DFT results

Al vacancy near the interface of SiO₂ on the polar faces of Al₀.₂₅Ga₀.₇₅N, at 5.9 Å into Al₀.₂₅Ga₀.₇₅N off interface 1, the Al₀.₂₅Ga₀.₇₅N (0001) metal-polar face bordering SiO₂, with bonds to 4 N by TASK (remark: one site in one model; a metastable level in HSE06; the defect moves or rebonds away from this site; not converged with the cell's size; a broken-symmetry spin state; the same calculation in HSE06 missed its lab check) => (+2/+1) charge transition level above the VBM of Al₀.₂₅Ga₀.₇₅N 0.04 eV
gaseous AsH(NEt2)2, name: bis(diethylamino)arsine by PBE0-D3(BJ)//ωB97X-D3(BJ) (remark: not checked against measurements) => vertical ionization potential 7.28 eV, adiabatic ionisation potential (AIP) 6.93 eV
reaction SiI₃OC(CH₃)(CHC(CH₃)(O))* → acac* + SiI₃* on Ni/Si-terminated NiSi(010) (axes b < a < c), acac: acetylacetonate by RPBE//rev-vdW-DF2 (remark: it probably has a faster way to split; may include a sideways shift of the top layer, which this method favours; only an estimate, as no saddle converged; the top lies below the separated reactants or products) => transition-state level on the energy profile, with the gas-phase reactant as zero -0.41 eV
pristine Ni(111), ordered monolayer of the carboxylic acid C3H6O2 (R-COOH → RCOO* + ½ H2, R = ethyl), coverage 5.5 molecules nm⁻², 2 per surface cell by optB88-vdW on rev-vdW-DF2 geometries (remark: not checked against measurements; uncertain by about 0.2 μB) => adsorbate-induced shift in the spin moment of the FM slab 0.2 μB per molecule
amorphous oxide with a metal composition of In:Ga:Zn = 5:1:6, Ga atom (neighbours O at 1.83, 1.85, 1.86 and 1.90 Å; nearest metal Zn at 2.72 Å), quenched sample no. 5, free of defects by HSE06 ΔSCF on r2SCAN geometries (remark: not checked against measurements; a learned potential made the glass) => Ga 2p XPS binding energy shift vs. the mean over Ga atoms in the defect-free film 0.44 eV
a-SiO₂ on a-InGaZnO₄ (model 2), Si atom (bonded to 1 F at 1.57 Å and 3 O at 1.61 to 1.64 Å; bonded to the added F; 5.8 Å into the amorphous SiO2 from the other interface) at an O vacancy with added 2 F (charge 0; 5.3 Å into the amorphous SiO2 from the interface) in a stack by PBEsol ΔSCF on HSE06 geometries (remark: atoms' shifts narrowly missed their lab check; one small model of the interface; the frozen core made Si's shifts 12% too large in test molecules) => E_B(Si 2p, with defect) − E_B(Si 2p, same atom without defect) 0.18 eV, ΔE_B^initial(Si 2p) vs. the same atom without the defect -0.03 eV, core-hole screening contribution to the Si 2p shift with respect to the same atom in the absence of the defect 0.21 eV
wurtzite CdSe (P63mc) with Ga on 6.25% of the Cd sites (1.1×10²¹ cm⁻³), periodic array of neutral dopants, at the undoped r2SCAN+rVV10 lattice, no spin-orbit coupling by DFT (r2SCAN) (remark: not checked against measurements) => ΔE_VBM (doped minus undoped, host cores aligned) -0.059 eV, spectral weight retained by the valence band edge 92 %, proportion of the VBM wavefunction residing on Ga 0.2 %, ΔE_C on doping (host-core aligned) -0.288 eV, Bloch spectral weight of the CB edge 84 %, projection of the CBM state onto Ga 13 %
Ga₇AlAs₈ (space group #216), point defect P_{Al}, atomically ordered alloy by DD-RSH-CAM => r_min(P–As), charge state q = 0 2.42 angstrom, off-centre displacement of the P atom at charge 0 0.18 angstrom, r_min(P–As), charge state q = -1 2.40 angstrom, off-centre displacement of the P atom at charge -1 1.10 angstrom
the first transition state in the aqueous cleavage of the Si-C bond of SiF3-C2H5 (a cluster model of a low-k film, as made or after a plasma) by water, 3 further explicit waters, in pure water, associative path; at this point: Si-O forms by ωB97M-V/SMD//B3LYP-D4 => Si-C Wiberg bond order (bond to the leaving group) 0.82, IAO-derived charge of the silicon center 1.99 e, intrinsic atomic orbital (IAO) charge of the departing carbon -0.75 e, WBI of the forming Si–O bond 0.09
alpha-Al2O3 (space group R-3c), Mg on Al's site next to N on O's site, charge -1, spin 1/2, about C1 symmetry, nucleus: O with 4 Al at 1.85 to 1.98 Å, 2.63 Å from the atom with the most spin by PBEsol on HSE06 geometries => ¹⁷O Fermi contact term -7.67 MHz, ¹⁷O dipolar hyperfine coupling T (A∥ = a_iso + 2T) -7.44 MHz, ¹⁷O C_Q 2.05 MHz, spin density integrated over the atom's Voronoi cell 0.044 electrons
amorphous In-Zn-O with In:Zn = 1:2, O atom (bonded to 2 In and 2 Zn at 2.02 to 2.22 Å), quenched sample no. 3, free of defects by LAK on r2SCAN geometries (remark: such values missed their lab check; a learned potential made the glass) => C_Q(¹⁷O) 2.09 MHz
SiO₂/Si(111), O atom (bonded to 1 H at 0.99 Å and 2 Si at 1.75 to 1.86 Å; bonded to the added H; 0.9 Å into the amorphous SiO2 from the interface) at interstitial H (charge +1; 1.4 Å into the amorphous SiO2 from the interface) in a stack by r2SCAN ΔSCF on HSE06 geometries (remark: atoms' shifts narrowly missed their lab check; one small model of the interface) => O 1s core-level shift with respect to the mean binding energy in the interior of a-SiO₂ without the defect 2.09 eV
monoclinic ZrO₂ (space group #14), point defect Ir_{Zr}, overall spin moment 2 μB when the defect charge is +1, 1 μB when it is 0 by HISS (remark: the spin is unsure; the host also self-traps holes; from an extrapolated curve; such barriers missed their lab check, and real ones can be far lower) => classical hole capture barrier at charge 0 from the configuration coordinate diagram 0.39 eV
monoclinic HfO₂ (space group #14), Al_{Hf}–Nb_{Hf} center, charge +1, spin 1/2, about C1 symmetry, nucleus: O with 1 Al at 1.84 Å and 2 Hf at 2.04 to 2.14 Å, 2.65 Å from the atom with the most spin by hybrid DFT (HSE06) (remark: a lower, rearranged state exists) => ¹⁷O Fermi contact term -8.26 MHz, ¹⁷O dipolar hyperfine coupling T (A∥ = a_iso + 2T) -7.24 MHz, ¹⁷O C_Q -1.22 MHz, electric field gradient asymmetry parameter 0.42, spin density integrated over the atom's Voronoi cell 0.040 electrons, net s-electron spin within the atom's projector augmented-wave sphere 0.001 electrons
SiO₂(101) surface in the α-cristobalite phase with a silanol number of 4.9 OH/nm² (single silanols), etch step (*O)ZrF3 + HCl(g) → *OH + ZrClF3(g) (HCl breaking the last Zr-O back bond; once the site has reacted with 2 HF; Zr in place of the reacting Si atom; the site also has a dative bond to *OH), 1.63 nm² surface cell by r2SCAN+rVV10 => E_HOMO − E_vac of the slab before reaction -8.51 eV, slab conduction band minimum (CBM) including surface states, relative to vacuum, before reaction -2.16 eV, highest occupied energy level of the slab relative to vacuum after the reaction step and removal of any gaseous product -8.14 eV, lowest unoccupied eigenvalue of the reacted slab, referenced to the vacuum level, with no gas-phase products present -1.57 eV
Hf (space group #194), stretched along [101̄0], otherwise unconstrained by DFT (r2SCAN) (remark: past the first instability in r2SCAN) => transverse strain ε_⊥ orthogonal to [1̄21̄0] and the load under an applied tensile strain of 7.5% -2.2 %, transverse strain ε_⊥ orthogonal to [1̄21̄0] and the load under an applied tensile strain of 10% -3.3 %, transverse strain ε_⊥ orthogonal to [1̄21̄0] and the load under an applied tensile strain of 12.5% -4.7 %, transverse strain ε_⊥ orthogonal to [1̄21̄0] and the load under an applied tensile strain of 15% -6.0 %, transverse strain ε_⊥ orthogonal to [1̄21̄0] and the load under an applied tensile strain of 17.5% -7.3 %, transverse strain ε_⊥ orthogonal to [1̄21̄0] and the load under an applied tensile strain of 20% -8.7 %